Task: estimate the r²SCAN+rVV10 result for w-GaN:Sc with Sc at 16.7% of cation sites, filling adjacent (0001) cation layers successively (stress-free, Ga40Sc8N48 cell, uniform polarization reversal through the layered hexagonal structure) (remark: this method missed its lab check; real films switch at far lower fields).
Answer: intrinsic switching field from the maximum slope of the energy path, forward 37.4 MV/cm and Ec,int from the path's maximum slope, backward direction 37.4 MV/cm

Q: What does RPBE//rev-vdW-DF2 give for the HCl(a) → Cl(a) + H(a) step on a hexagonal MoSi2(10-11) slab terminated by Si?
A: The activation barrier relative to the adsorbed reactant is 0.36 eV and the transition-state energy relative to the gas-phase reactant is 0.38 eV.

Task: estimate the RPBE on r²SCAN geometries result for amorphous TaN with one Ta atom replaced by Sb (mean over sites) (remark: not checked against measurements; a learned potential made the glass; some hops don't start from their lowest state; some hops differ from the host atom's; only 2 sites gave a value; sites were chosen for an easy hop of the host's atom).
Answer: E_bind to an adjacent Ta vacancy (> 0 for attraction) 0.87 eV and Q − Q_self for the vacancy hop, with Ta as the self-diffusing atom (barrier difference less binding) -1.97 eV

Task: estimate the r²SCAN result for the nitrogen-on-oxygen substitutional defect in amorphous indium-gallium-zinc oxide (In:Ga:Zn molar ratio of 2:3:1) (at an O site originally bonded to Ga at 1.87 Å, Ga at 2.04 Å, In at 2.26 Å, In at 2.41 Å, Fermi level at the conduction band minimum, against ½N2 and ½O2) (remark: a learned potential made the glass; not checked against measurements, and a related check on crystals missed; a single hole may be bound too weakly; one site in one model; may include the glass's own relaxation).
Answer: E_f (q = 0) 4.74 eV

Q: What does r²SCAN ΔSCF give for a Ga atom (neighbours O at 1.84, 1.85 and 1.95 Å; H at 1.57 Å; nearest metal Ga at 3.10 Å; 1.57 Å from the defect) at an O vacancy holding one H (charge +1; as H on metal; the missing O was bonded to 2 Ga and 1 Zn; nearest metals Ga at 1.9 Å, Zn at 2.7 Å, Ga at 3.1 Å, Zn at 3.2 Å and Ga at 3.3 Å) in InGaZnO4 in a low-density amorphous state at 5.24 g/cm³ (remark: not checked against measurements; a learned potential made the glass; without the cell's charged background, about 0.2 eV higher per unit of positive charge)?
A: The EB(Ga 2p) − ⟨EB(Ga 2p, defect-free film)⟩ is -0.32 eV.

Q: What does transition-state theory on optB88-vdW//r²SCAN+rVV10 give for MoO2Cl2 adsorbed on a full inhibitor layer of butylphosphonic acid (bound by BuPO3H2 + OH* → PC4H10O3* + H2O; 3.4 per nm²) on a-TiO2 slab with 4.1 surface OH per nm² (1.46 nm² cell, gas at 10 Pa) (remark: not checked against measurements; one patch of a glass that a learned potential made; with estimated vibrations)?
A: The log10 of the equilibrium fractional coverage by the intact molecule at 400 °C, ignoring reactions is -8.6.

Task: estimate the scalar-relativistic r²SCAN result for the isolated neutral Hg–Pb diatomic system (lowest electronic state found, spin-unrestricted).
Answer: expectation value of the total spin-squared operator S² at r = 1.6 Å 2.01, expectation value of the total spin-squared operator S² at r = 1.8 Å 2.01, expectation value of the total spin-squared operator S² at r = 2 Å 2.01, expectation value of the total spin-squared operator S² at r = 2.2 Å 2.01, expectation value of the total spin-squared operator S² at r = 2.4 Å 2.01 and expectation value of the total spin-squared operator S² at r = 2.6 Å 2.01

Task: estimate the CCSD(T)//ωB97X-D3(BJ) result for the gas-phase ion-pair formation e⁻ + SiCl2(NMe2) → SiCl(NMe2)⁺ + Cl⁻ + e⁻ (remark: not checked against measurements).
Answer: thermodynamic energy threshold E_thr at 0 K 7.68 eV

Q: What does DFT-LDA give for an antiparallel bilayer of CdI2-type PbCl2 on InSe in AbbA CbA stacking (sites lettered from the bottom, anions in capitals, strained to a common lattice) (remark: not checked against measurements)?
A: The stacking energy relative to AbbA BaC is 0.79 meV per unit cell, the interlayer spacing d (between the facing atomic planes) is 2.760 Å, the ΔV (top vacuum − bottom vacuum) is 103.2 mV, the interlayer shear phonon frequency with the layers treated as rigid is 15.5 1/cm and the rigid-layer compressional mode frequency is 24.7 1/cm.

Q: What does DD-PBE0 on HSE06 geometries give for the hydrogen interstitial (H_i) in C (Fd-3m) (charge 0, spin 1/2, about D3d symmetry, nucleus: H with 2 C at 1.13 Å, part of the defect, 1.13 Å from the atom with the most spin)?
A: The isotropic component of the ¹H hyperfine tensor is -105 MHz, the axial component b of the ¹H hyperfine tensor (with A∥ = a + 2b) is 76.6 MHz and the local spin population from Voronoi analysis is 0.113 electrons.

Task: estimate the RPBE result for Ta_3/WC(0001)-W (clean surface, W-terminated) (lowest form found, unreacted with the surface) (remark: the same calculation in r2SCAN+rVV10 missed its lab check).
Answer: average adatom–adatom binding energy per atom of the cluster, isolated-adatom reference (positive = attractive) 0.62 eV, single-atom removal energy, referenced to an isolated adatom on the surface 1.19 eV, energy per atom relative to the bulk metal 1.02 eV and binding energy per atom relative to free atoms (positive = bound) 6.46 eV

Q: What does PBE0-D3(BJ)/SMD//B3LYP-D4 give for the wet-etch step in which aqueous OH⁻ breaks the Ga-P bond of the GaP cluster model Ga(OH)2(H2O)-PH2 (6 further explicit waters, etchant at 1 mol/L, an alternative to the lowest path found, hydrolysis) (remark: this method missed its lab check; the metal has fewer neighbors than in many solids, so may react far more easily than its film; the metal may hold too few waters; ωB97M-V's barriers on metals are below measured ones)?
A: The largest free energy barrier at 25 °C measured from the reactants or any preceding minimum is 98.0 kJ/mol.